Compound, Space group, Case, Theory, Remark, Result
wurtzite GaN, P63mc, "Fe on Ga's site next to Si on Ga's site, charge +1, spin 5/2, about C1 symmetry, nucleus: Ga with 4 N at 1.94 to 1.96 Å, 3.2 Å from the atom with the most spin", PBEsol on HSE06 geometries, "the sign means little, as η is near 1", CQ(⁶⁹Ga) 3.55 MHz
Rh_i in amorphous Na2Si2O5, -, "q = 0, mean over supercells", DD-PBE0 on r²SCAN geometries, not checked against measurements; a learned potential made the glass, ΔE‡ for 10 Å migration from the lowest-energy site 1.54 eV
β-Ga2O3, C2/m, "Ca on Ga's site next to In on Ga's site, charge +1, spin 1, on the Ga site with 6 O at a mean 2.00 Å and the Ga site with 6 O at a mean 2.00 Å, about C1 symmetry, nucleus: Ga with 4 O at 1.80 to 1.91 Å, 1.91 Å from the atom with the most spin", DD-PBE0 on HSE06 geometries, the isotropic part lacks core polarization, gallium-69 contact hyperfine constant -37.4 MHz; ⁶⁹Ga anisotropic hyperfine parameter b (A∥ = a + 2b) 0.96 MHz
gaseous Zr(MeCp)2(OMe), -, name: methoxobis(methylcyclopentadienyl)zirconium, G0W0@ωB97X-D3(BJ)//ωB97X-D3(BJ), not checked against measurements, "EB of occupied level 13 (numbered from the HOMO, degenerate levels grouped) 14.4 eV; EB of occupied level 14 (numbered from the HOMO, degenerate levels grouped) 14.4 eV; EB of occupied level 15 (numbered from the HOMO, degenerate levels grouped) 14.8 eV; EB of occupied level 16 (numbered from the HOMO, degenerate levels grouped) 16.5 eV; EB of occupied level 17 (numbered from the HOMO, degenerate levels grouped) 17.5 eV; EB of occupied level 18 (numbered from the HOMO, degenerate levels grouped) 17.9 eV"
wurtzite ZnO, -, "strontium replacing zinc, charge state 0, 1×10²⁰ defects per cm³", PBEsol (partly with r²SCAN force constants) + T-matrix and Boltzmann transport, the same calculation in r2SCAN missed its lab check, ⟨τph-def⁻¹⟩ at 1.5 THz 33 ns⁻¹; ⟨τph-def⁻¹⟩ at 2 THz 110 ns⁻¹; ⟨τph-def⁻¹⟩ at 3 THz 46 ns⁻¹; ⟨τph-def⁻¹⟩ at 4 THz 24 ns⁻¹
vacant Si site near the interface between a SiO2 overlayer and Si0.75Ge0.25(110) constrained to the in-plane lattice of Si, -, "distance into Si0.75Ge0.25 from interface 2: 0.8 Å, first coordination shell of 1 O and 3 Si", DFT (r2SCAN), one site in one model; one charge is only metastable; includes a wider rearrangement of the stack; its rebonding leaves an atom further out short of a bond; not converged with the cell's size; the same calculation in HSE06 missed its lab check, "E(+1/0) − EV, with EV of Si0.75Ge0.25 -1.08 eV"
otherwise H-covered Si(110), -, "loss peak (mostly the Si-H stretch of SiH bonded to Ge and two Si) in the infrared difference spectrum (after less before, reacting groups only, field normal to the surface, 20 cm-1 line width) of the step GeH4(g) → GeH3* + H* (at two bonded surface atoms (bare Ge and bare Ge)), 1.3 nm² cell", r²SCAN+rVV10, the product may have lower forms, ω_harm 2133 1/cm
beta-Si3N4, #176, "potassium replacing silicon, q = -3, K relaxed off-site to a vacancy–interstitial-like geometry, no electron–phonon scattering, isotropic average", r²SCAN + T-matrix and Boltzmann transport, "this method missed its lab check on dopants that give free carriers; the defect's scattering is probably a little low; this method makes the pure crystal's conductivity far too high; rough, as a distortion around the defect is nearly unstable", "kL (300 K, defect conc. 1e17 cm⁻³) 204 W/mK; κ_lat(300 K) at a defect concentration of 1×10¹⁸ cm⁻³ 199 W/mK; lattice heat conductivity for 1 × 10¹⁹ defects per cubic centimeter at 300 K 162 W/mK; lattice thermal conductivity (LTC) with 1 × 10^20 defects/cm^3 at T = 300 K 77.4 W/mK"
zincblende GaAs, -, "titanium interstitial defect, net magnetization 2 μB (q = +2), 3 μB (q = +1)", DD-r²SCAN, -, mass-weighted displacement ΔQ between charge states +2 and +1 1.66 amu^½ Å; maximum atomic displacement between charge states +2 and +1 0.10 Å
4H-SiC, -, "chlorine replacing carbon complexed with boron replacing carbon, 4H polytype, charge +1, spin 1/2, on the hexagonal site of C and the quasi-cubic site of C, about Cs symmetry, nucleus: Si with 4 C at 1.88 to 1.91 Å and 1 Si at 2.61 Å, 2.61 Å from the atom with the most spin", hybrid DFT (HSE06), "rough, as it's sensitive to the k-mesh; the isotropic part lacks core polarization", ²⁹Si isotropic hyperfine coupling constant -13.8 MHz; axial component b of the ²⁹Si hyperfine tensor (A∥ = a + 2b) -1.09 MHz
reaction HCOOH* → HCO* + OH* on Rh(111) precovered with 2.5 Me-amd per nm², -, "1.57 nm² cell, Me-amd: N,N'-dimethylacetamidinate", harmonic transition-state theory on rev-vdW-DF2, "this method missed its lab check on clean surfaces' barriers; the barrier may be too high, as the path starts above the reactants' lowest state", "log10 of the forward rate constant in s⁻¹ at 200 °C 5.6; log10 of the forward rate constant in s⁻¹ at 300 °C 6.5; log10 of the forward rate constant in s⁻¹ at 400 °C 7.2; log10 of the reverse rate constant in s⁻¹ at 300 °C, per site at unit coverages 7.1"
anatase TiO2, I41/amd, "Al on Ti's site next to F on O's site, charge +1, spin 1/2, about C1 symmetry, nucleus: O with 3 Ti at 1.91 to 2.00 Å, 2.71 Å from the atom with the most spin", DD-PBE0 on HSE06 geometries, "a lower, rearranged state exists", ¹⁷O hyperfine coupling (Axx + Ayy + Azz)/3 -8.48 MHz; ¹⁷O anisotropic hfi parameter (A∥ − a)/2 -8.03 MHz; CQ(¹⁷O) -1.12 MHz; net spin within the atom's Voronoi cell 0.047 electrons
"substitutional P on Ru sites at the RuAl(110)/TaN(0001) interface (WC-type TaN, Ta-terminated)", -, "Ru-site substitutional solute 3.4 Å off the interface plane, 1 solute per 1.51 nm², 6:10 surface-cell ratio, 24.7° in-plane rotation, TaN under 1.6% and -0.5% strain", DFT (r2SCAN), "not checked against measurements; an idealized interface, with no sites tried inside the TaN; a lower, rearranged form isn't counted", segregation energy relative to a substitutional site in bulk RuAl (negative = favorable segregation) -0.19 eV
the transition state of the gas-phase ligand exchange Rh(Me-amd)(CO)2 + SiH2Cl2 → RhCl(CO)2 + SiH2ClN(C(CH3)(NCH3))(CH3), -, "singlet path; Me-amd: N,N'-dimethylacetamidinate", ωB97X-D3(BJ), -, length of the forming Si–N bond 1.88 Å; Mayer bond order (MBO) of the Si–N bond being formed 0.68
gaseous PdOF, -, name: fluorooxopalladium, binary-encounter-Bethe (BEB) theory on G0W0 levels//ωB97X-D3(BJ), not checked against measurements, total electron ionization cross section at 12 eV 0.0318 Å²; total electron ionization cross section at 15 eV 0.661 Å²; total electron ionization cross section at 20 eV 2.29 Å²; total electron ionization cross section at 30 eV 4.69 Å²; total electron ionization cross section at 50 eV 6.99 Å²; total electron ionization cross section at 70 eV 7.81 Å²
"SiCl4/Si-covered δ-Ni2Si(100) (b < a < c, Ni-terminated, 13.4 Si/nm²)", -, A = 1.05 nm², rev-vdW-DF2, this method missed its lab check on clean surfaces, adsorbate binding energy (negative = attractive) -0.44 eV
amorphous In-Ga oxide (In:Ga = 1:5), -, "O atom (bonded to 3 Ga; 3.17 Å from the defect) at an O vacancy with one H 3.2 Å away (charge -1; as H on metal; the missing O was bonded to 3 Ga; the metals nearest to the vacant site are Ga at 1.6 Å, In at 1.8 Å, Ga at 2.1 Å, Ga at 3.1 Å and Ga at 3.4 Å)", LAK on r²SCAN geometries, "such values missed their lab check; a learned potential made the glass; metals trap two of the electrons, and in HSE06 such forms are almost never as stable as charge +1", C_Q (e²qQ/h) of ¹⁷O 5.79 MHz
ferroelectric Pca2_1 ZrO2(001) film sandwiched between Ir(110) electrodes under short-circuit conditions, -, "8 cation planes thick, fcc Ir strained to fit the film, abrupt single-domain model, polarization counted from cubic fluorite, polarized from bottom to top, with one O moved from the film's outermost layer into the electrode at the top interface, one per 80 Å², neutral cell", r²SCAN+rVV10, not checked against measurements; an electrode reconstructed; the defect may be spread over several sites, "defect-induced Bader electron gain of the bottom electrode's own atoms -0.07; ΔNe (Bader, defect to top electrode's own atoms) 0.31; Bader atomic charge of the relocated O -0.84 e; depth of the moved O beyond the electrode's interfacial metal plane 1.59 Å"
"hydroxylated monoclinic ZrO2(-111), with 2.3 terminal OH, 2.3 bridging OH and 2.3 H2O per nm²", -, "reaction O-H* + ZrCp(NMe2)3 → O-Zr(C5H5)(NMe2)2* + HNMe2 (first ligand exchange), 1.33 nm² cell", r²SCAN+rVV10, this method missed its lab check on barriers; a lower path may exist, energy barrier measured from the adsorbed state 0.19 eV; ΔETS with reactants at infinite separation as reference -0.90 eV; reverse barrier height with respect to the products in their adsorbed state 0.44 eV
single O atom adsorbed on Cu(100), -, -, transition-state theory on RPBE with r²SCAN+rVV10's prefactor, the same calculation in r2SCAN+rVV10 missed its lab check on barriers, adatom hop rate per path along the easy diffusion direction at 25 °C 48 s⁻¹; adatom hop rate per path along the easy diffusion direction at 100 °C 8000 s⁻¹; adatom hop rate per path along the easy diffusion direction at 250 °C 2.7e+06 s⁻¹; adatom hop rate per path along the easy diffusion direction at 400 °C 6.8e+07 s⁻¹
"H-covered Si0.5Ge0.5(100)(2×1) (two H per dimer, one on each atom)", -, "recoil ejection of H from the surface, kick 25° from the outward normal at a random open azimuth to the outermost H, which has 1 H-Ge bond to the surface, 1.22 nm² cell at 0 K", DFT (r2SCAN), not checked against measurements, neutral H removal energy at frozen geometry 3.17 eV
interstitial O atom near the interface of an Al2O3 layer on Si(001), -, "interface 2, Al2O3 against the lower (001) face of Si, 1.9 Å into the Si, bonded to 2 Si when charged 0, to 2 Si when charged -2", hybrid DFT (HSE06), one site in one model; one charge is only metastable; its rebonding leaves an atom further out short of a bond; its depth differs with its charge; this method missed its lab check, "ε(0/-1) − E_VBM, Si 1.22 eV; separation of the Si conduction-band bottom from the 0/-1 charge-state transition level, E_CBM − ε -0.10 eV; Et − Ev (0/-1), a-Al2O3 4.64 eV; trap depth below the conduction band of amorphous Al2O3, 0/-1 transition 0.79 eV"
wet-etch step in which aqueous H2PO4⁻ breaks the Si-O bond of Si(OH)2-O in a Si(OH)2O(SiH2O) ring model of strained SiO2, -, "3 added explicit waters, c(etchant) = 1 mol/L, along the associative path", PBE0-D3(BJ)/SMD//B3LYP-D4, this method missed its lab check, "ΔG‡(25 °C, largest rise from reactants or any earlier minimum) 10.0 kJ mol⁻¹; log10 of the Eyring rate constant per bond (s⁻¹) at 25 °C and 1 M etchant 11.0"
non-crystalline Y2Si2O7, -, "reaction Si-O + NH3 → Si-NH2 + H-O of one molecule with one Si-O bond, lowest identified by screening such bonds", rev-vdW-DF2 on r²SCAN+rVV10 geometries, the same calculation in r2SCAN+rVV10 missed its lab check on reaction energies; a learned potential made the glass; the search is unsure in glasses with a metal, overall reaction energy from the free gas molecule and guest-free glass to the product (negative if downhill) 0.16 eV